SCAN+rVV10 run on CuSb [Fm-3m] finished: calculated band gap = 0.0 eV
DD-r2SCANH+SOC run on HfO2 [P4_2/nmc, No. 137], +1% strain applied along the [110] axis finished: calculated band gap = 7.1 eV [experiment: unstrained HfO2 (phase not stated): band gap = 5.6 eV]